Calculated properties

* NiSi(010) (clean surface, Pnma indexing, b = shortest axis), surface Ni atom (bonded to 4 Si, and to Zr of the adsorbate; level with the adsorbate-free surface's top heavy atom) beside intact adsorbed ZrCp(NMe2)3, coverage 0.44 × 10¹⁴ cm⁻²: r²SCAN ΔSCF on r²SCAN+rVV10 geometries (remark: its lab check passed, but had no case like this; the thin slab distorts; the surface is metastable, as it has a lower form; partly dissociated, with a bond stretched by over 18%) core-level Ni 2p3/2 binding-energy shift (relative to the substrate's own line) -0.76 eV, initial-state part of the Ni 2p3/2 shift (relative to the substrate's own line) -0.85 eV, final-state (screening) part of the Ni 2p3/2 shift (relative to the substrate's own line) 0.09 eV